| crystal | system | theory | remark | ¹⁷O quadrupolar coupling constant C_Q [MHz] |
|---|---|---|---|---|
| a-InGaZnO4 at a low density of 5.53 g/cm³ | O atom (bonded to 1 Ga and 2 Zn at 1.86 to 1.98 Å), defect-free, quenched sample 5 | LAK on r2SCAN geometries | such values missed their lab check; a learned potential made the glass | 4.54 |